First-principles data

Within GW (G0W0 from PBEsol), ordered Ba₀.₂₅Sr₀.₇₅O₂ [Pmm2, No. 25] (+3.38% [001]/[100] shear strain) is found to have a theoretical lowest direct band-gap energy E_dir of 5.269 eV and a median optical transition energy of 12.24 eV.
Within SCAN, InAl₄As₄Sb [R3m, No. 160] (+0.5% biaxial strain parallel to (0001)) is found to have a theoretical lowest direct band-gap energy E_dir of 0.899 eV.